Simulation summary

transition state in the aqueous oxidation of the Si-Ge bond of SiH2(GeH3)-GeH3 (a cluster model of SiGe) by peracetic acid, 3 further explicit waters, etchant at 1 mol/L, one-step oxidation; at this point: Si-O forms, Ge-O forms, Si-Ge breaks, O-O breaks and H transfer | B3LYP-D4/C-PCM | Si–Ge(leaving group) distance: 2.489 Å | magnitude of the imaginary wavenumber: 514 cm^-1 | forming Si–O bond distance: 1.856 Å | bond angle between the attacking and departing groups: 73 deg
1st TS of Si-Ge scission in SiGe wet etching (etchant HF, water solvent, cluster model Si(GeH3)(OH)2-GeH3), 3 further explicit waters, etchant at 1 mol/L, associative path; at this point: Si-F forms and 2 H transfers | B3LYP-D4/C-PCM | Si–Ge(leaving group) distance: 2.396 Å | magnitude of the imaginary wavenumber: 503 cm^-1 | forming Si–F bond distance: 1.996 Å | bond angle between the attacking and departing groups: 83 deg